First-principles data

The band of the C-H stretch of CH3 bonded to C (the higher in wavenumber of 2 such; one mode per cell) at the reacting site before the step Et* + H* → C2H6 (earlier: C2H6 dissociates at a bond to H) on pristine Mo(110) (cell area 1.1 nm²) was studied in DFT-PBEsol (remark: such values missed their lab check in r2SCAN+rVV10), where its harmonic wavenumber equals 2979 cm-1.
Within r2SCAN+rVV10, the band of the rock of CH3 bonded to N (mixed with the bend of NH bonded to C and Hf; the lower in wavenumber of 2 such; one mode per cell) at the reacting site after the step O-HfCl3* + MeNH2 → O-HfCl2(NHMe)* + HCl (earlier: HfCl4 binds at O-H and loses Cl as HCl) on α-cristobalite SiO2(101) with 4.9 single silanols per nm² (1.6 nm² cell) (remark: such values missed their lab check in r2SCAN+rVV10; the product may have lower forms) is found to have a harmonic wavenumber of 1063 cm-1 and a harmonic wavenumber with D in place of H of 780 cm-1.
Within rev-vdW-DF2, the band of the scissor of CH2 bonded to C and Ir (2 modes per cell) at the reacting site after the step ZnEt* → Zn* + Et* (earlier: ZnEt2 dissociates at its bond to Et) on pristine Ir(111) (cell area 1.0 nm²) (remark: such values missed their lab check in r2SCAN+rVV10; the product may have lower forms) is found to have a harmonic wavenumber (intensity-weighted mean) of 1378 cm-1.
The band of the symmetric Mo-C stretch of C bonded to Mo and O (mixed with the skeletal bend at C bonded to Mo and O; one mode per cell) at the reacting site after the step Mo(CO)6 → Mo(CO)5* + CO* on pristine Cu(111) (cell area 0.9 nm²) was studied in rev-vdW-DF2 (remark: such values missed their lab check in r2SCAN+rVV10; the product may have lower forms), where its harmonic wavenumber equals 449 cm-1.
Within rev-vdW-DF2, the band of the bend of OH bonded to three La (mixed with the bend of OH bonded to Hf and two La; the 3rd highest in wavenumber of 4 such; 6 modes per cell) at the reacting site before the step O-H* + O-HfCl3* → (O)2HfCl2* + HCl (earlier: HfCl4 binds at O-H and loses Cl as HCl) on hydroxyl-terminated hexagonal La2O3(0001) with a surface OH density of 10.0 nm⁻² (cell area 1.2 nm²) (remark: such values missed their lab check in r2SCAN+rVV10; one of several forms of this termination) is found to have a harmonic wavenumber (intensity-weighted mean) of 501 cm-1.
Within DFT-PBEsol, the band of the antisymmetric C-H stretch of CH3 bonded to Si (the higher in wavenumber of 2 such; 2 modes per cell) at the reacting site after the step O-H* + O-SiMe2(NMe2)* → (O)2SiMe2* + HNMe2 (earlier: SiMe2(NMe2)2 binds at O-H and loses NMe2 as HNMe2) on hydroxylated α-Al2O3(0001) (15.3 bridging OH/nm²) (cell area 1.4 nm²) (remark: such values missed their lab check in r2SCAN+rVV10; the product may have lower forms) is found to have a harmonic wavenumber (intensity-weighted mean) of 3072 cm-1.
Within DFT-r2SCAN, the Al-H pair (Al_Ge–H_i) in germanium (Ge) (at the measured lattice, charge 0, Cs symmetry, local vibrational mode: the 4th highest of 5, mainly a stretch of Ge-Al) (remark: the cell may be too small) is found to have a harmonic wavenumber of 397 cm-1.
Within rev-vdW-DF2, the band of the up-and-down vibration of H bonded to three W (mixed with the in-plane vibration of H bonded to three W; one mode per cell) at the reacting site after the step aniline → NHPh* + H* (aniline dissociates at a bond to H) on pristine W(110) (cell area 1.1 nm²) (remark: such values missed their lab check in r2SCAN+rVV10; the product may have lower forms) is found to have a harmonic wavenumber of 1352 cm-1.
The band of the antisymmetric Hf-O stretch of O bonded to three Hf and Ru (mixed with the Hf-O stretch of O bonded to two Hf and Ru; the lower in wavenumber of 2 such; 2 modes per cell) at the reacting site after the step O-H* + RuCp2 → O-Ru(C5H5)* + CpH on hydroxylated monoclinic HfO2(-111) with terminal and bridging OH densities of 2.3 and 2.3 nm⁻² respectively (cell area 1.3 nm²) was studied in rev-vdW-DF2 (remark: such values missed their lab check in r2SCAN+rVV10; the product may have lower forms), where its harmonic wavenumber (intensity-weighted mean) equals 515 cm-1.
The band of the antisymmetric Ru-O stretch of O bonded to four Ru (the higher in wavenumber of 2 such; one mode per cell) at the reacting site after the step RuCp2 → Ru(C5H5)* + C5H5* on O/Ru(0001) at θ = 1/4 ML, hcp hollow sites, (2×2) (cell area 1.0 nm²) was studied in rev-vdW-DF2 (remark: such values missed their lab check in r2SCAN+rVV10; another conformer than in r2SCAN+rVV10; the product may have lower forms), where its harmonic wavenumber equals 505 cm-1.
N on Se's site next to Re on W's site in 2H-WSe2 (space group P63/mmc) (2H polytype, at the measured lattice, charge 0, Cs symmetry, local vibrational mode: the 3rd highest of 4, mainly a stretch of Re-N) was studied in DFT-PBEsol, where its harmonic wavenumber equals 552 cm-1.
A vacancy of S next to interstitial H in 2H-MoS2 (space group P63/mmc) (2H polytype, at the measured lattice, charge +1, C3v symmetry, local vibrational mode: the highest of 2) was studied in RPBE, where its harmonic wavenumber equals 1036 cm-1.
Within r2SCAN+rVV10, a loss peak (mostly the O-H stretch of weakly hydrogen-bonded OH bonded to Ga and W) in the infrared difference spectrum (after less before, reacting groups only, field normal to the surface, 20 cm-1 line width) of the step O-WF5* + H2O → O-WF4(OH)* + HF (earlier: WF6 binds at O-H and loses F as HF) on amorphous InGaZnO4 with 6.9 OH per nm² (1.2 nm² cell) (remark: such values missed their lab check in r2SCAN+rVV10; one small patch, and a learned potential made the glass; the product may have lower forms) is found to have a harmonic wavenumber of 3644 cm-1.
The Si-Te pair (Si_Sb–Te_Sb) in gallium antimonide (GaSb) (charge 0, Cs symmetry, local vibrational mode: the 2nd highest of 3) was studied in HSE06 at r2SCAN's lattice, where its harmonic wavenumber (64-site cell, one k-point) equals 369 cm-1.
Within r2SCAN+rVV10, the band of the rock of CH3 bonded to Si (the 3rd highest in wavenumber of 3 such; one mode per cell) at the reacting site after the step N-H* + SiMe3(NMe2) → N-SiMe3* + HNMe2 on GaN(10-10) passivated with one NH2 group on every outermost Ga and one H atom on every outermost N (cell area 1.0 nm²) (remark: the product may have lower forms) is found to have a harmonic wavenumber of 659 cm-1 and a harmonic wavenumber with D in place of H of 496 cm-1.
The band of the wag of NH2 bonded to Al (mixed with the torsion of NH2 bonded to Al; the 3rd highest in wavenumber of 4 such; 3 modes per cell) on AlN(0001) with 0.75 ML NH2 and 0.25 ML NH3 on the top-layer Al atoms (cell area 1.0 nm²) was studied in rev-vdW-DF2 (remark: the slab has an unscreened polarization field), where its harmonic wavenumber (intensity-weighted mean) equals 610 cm-1.
The band of the S-C stretch of CH2 bonded to C and S (one mode per cell) at the reacting site after the step EtSH → SEt* + H* (EtSH dissociates at a bond to H) on pristine Co(0001) (cell area 0.8 nm²) was studied in r2SCAN+rVV10 (remark: such values missed their lab check in r2SCAN+rVV10; the product may have lower forms), where its harmonic wavenumber equals 603 cm-1 and its harmonic wavenumber with D in place of H equals 574 cm-1.
The Be-O pair (Be_In–O_P) in indium(III) phosphide (InP) (charge +2, Cs symmetry, local vibrational mode: the 8th highest of 8 found about its light atoms, in a phonon gap) was studied in DFT-r2SCAN (remark: its lab check passed, but had no case like this), where its harmonic wavenumber equals 214 cm-1 and its harmonic wavenumber (¹⁸O in place of ¹⁶O at the defect's O) equals 212 cm-1.
N on O's site next to Na on Mg's site in MgO (space group Fm-3m) (charge +4, Cs symmetry, local vibrational mode: the highest of 3) was studied in HSE06 at r2SCAN's lattice (remark: its lab check passed, but had no case like this), where its harmonic wavenumber equals 1010 cm-1.
The N-H pair (N_O–H_i) in rutile germanium oxide (charge 0, Cs symmetry, local vibrational mode: the 3rd highest of 3, a bend or wag of H across its bond to N) was studied in PBEsol at r2SCAN's lattice, where its harmonic wavenumber equals 1030 cm-1.
Within RPBE at r2SCAN's lattice, the N-O pair (N_P–O_P) in gallium(III) phosphide (GaP) (charge +1, Cs symmetry, local vibrational mode: the 3rd highest of 6, shared by the defect's N and O) is found to have a harmonic wavenumber (64-site cell, one k-point) of 432 cm-1.
Within DFT-PBEsol, the band of the antisymmetric Si-N stretch of NH bonded to two Si (mixed with the bend of NH bonded to two Si; Si-F stretch of F bonded to Si; 9 modes per cell) on β-Si3N4(0001) with 6.0 F and 6.0 NH per nm² (1.5 nm² cell) (remark: such values missed their lab check in r2SCAN+rVV10) is found to have a harmonic wavenumber (intensity-weighted mean) of 940 cm-1.
Within RPBE at r2SCAN's lattice, Be on the In site (Be_In) in cubic indium sesquioxide (charge -1, C1 symmetry, local vibrational mode: the 3rd highest of 3 found about its light atoms, mostly of atoms other than the defect's Be, in a phonon gap) (remark: its lab check passed, but had no case like this) is found to have a harmonic wavenumber of 276 cm-1.
Within DFT-PBEsol, the band of the bend of OH bonded to Si (4 modes per cell) at the reacting site after the step O-H* + SiMe3(NMe2) → O-SiMe3* + HNMe2 on (111) face of silicon with one OH grafted onto each outermost silicon atom (cell area 1.2 nm²) (remark: an idealized termination; the product may have lower forms) is found to have a harmonic wavenumber (intensity-weighted mean) of 915 cm-1.